First-principles data

MgAl2Te4 [I-4] was studied in r2SCAN, where its ΔEf equals -0.7 eV per atom.

Within HSE06, hR24-WB3 [R-3m] is found to have a ΔEf of -0.3 eV per atom.